Computed values

Formula, Space group, Case, Theory, Remark, Result, expt.
Ta2VSi2Ge, Cmmm, -, HSE06 hybrid DFT, -, lowest optical phonon at the zone centre (negative if imaginary) -118.1 cm⁻¹, -
B2 IrAl, -, "biaxial ε∥ = +0.75%, (110) plane", r2SCAN meta-GGA, -, volume 13.5 Å³/atom, -
HfTaCu, P4/nmm, -, r2SCAN meta-GGA, doubtful, Drude plasma energy (along c) 2.663 eV, -
LaWN3, Pmc21, cell parameters taken from YWN3, r2SCAN meta-GGA, -, mean distance to the nearest neighbour 1.961 Å; mean distance from the La site to its 8 nearest neighbours 2.591 Å, -
Ba2LaTaSe6, R-3, -, r2SCAN meta-GGA, -, hole mass (harmonic mean over directions) 0.372 m_e, -
Zn6Te5S, Cm, "biaxial ε∥ = +2%, (001) plane", r2SCAN+D3(BJ), -, volume 27.5 Å³/atom, -
SrMgPdGe2, I-4m2, -, HSE06 hybrid DFT, -, density of states within about 0.2 eV of the Fermi level 0.258 states/eV per atom, -
Ni2CuAl5, Pm, -, optB88-vdW, doubtful: it includes the strain energy of another functional's geometry, energy of formation -0.31 eV/atom, -
MgGeAs2, I-42d, -, DFT (PBEsol), -, energy of formation -0.23 eV/atom, -
BaPdF6, Fm-3m, -, r2SCAN meta-GGA, -, lowest optical phonon at the zone centre (negative if imaginary) -31.31 cm⁻¹; mean electronic relative permittivity 2.196; long-wavelength refractive index (mean over directions) 1.482; birefringence (extraordinary less ordinary index) 0.000, -
Na2SnZrTe4, P2/m, -, DFT-LDA, -, energy of formation -0.79 eV/atom, -
TiPt4Al, Cmmm, "biaxial ε∥ = +1%, (001) plane", DFT (PBEsol), -, calculated band gap 0.00 eV, -
CuBC4N4, P-43m, -, DFT (PBEsol), -, energy of formation 0.25 eV/atom, -
Cu3ScS4, Cmmm, -, DFT (PBEsol), -, density of states within about 0.2 eV of the Fermi level 0.532 states/eV per atom, -
YLuPAsO8, I-4m2, -, r2SCAN meta-GGA, -, lattice constant a 6.932 Å; lattice constant c 6.131 Å; density 5.611 g/cm³; mean distance to the nearest neighbour 1.724 Å, -
ordered Ta0.6Nb0.4, R-3m, -, PET-OMat-S (machine-learned potential), without LO-TO splitting, top optical phonon 186 cm-1, -
ordered CaGe0.5Si0.5N2, I-4, -, PET-OMAD-S+D3(BJ) (machine-learned potential), -, volume 12.1 Å³/atom, -
CdI2-type ZrTe2, -, -, HSE06+D3(BJ), -, density of states within about 0.4 eV of the Fermi level 0.172 states/eV per atom, -
SrPdH4, Immm, -, r2SCAN meta-GGA, -, lowest optical phonon at the zone centre (negative if imaginary) 106.9 cm⁻¹; mean electronic relative permittivity 4.928; long-wavelength refractive index (mean over directions) 2.220, -
Y3Co2Ga, P4/mmm, "biaxial ε∥ = -0.75%, (001) plane", SevenNet-l3i5 (machine-learned potential), -, lowest optical phonon at the zone centre (negative if imaginary) 19.83 cm⁻¹, -
RbK2LaI6, R3, -, DFT (PBEsol), -, energy of formation -1.66 eV/atom, -
ordered In0.5Al0.5N, R-3m, P = 6 GPa, r2SCAN0, -, calculated smallest direct gap 4.927 eV, "In0.5Al0.5N (alloy, wurtzite, P63mc): optical gap 2.56 eV (film, sputtered on sapphire, degenerate n-type 10^20-10^21 cm-3, Burstein-Moss shifted)"
ordered Cd0.5Hg0.5S, C2, "biaxially strained by +2.4% in the (010) plane, cell otherwise fixed", HSE06 hybrid DFT, -, calculated smallest direct gap 1.697 eV, -
Al2PSb, Cm, -, SevenNet-l3i5 (machine-learned potential), -, energy of formation -0.35 eV/atom, -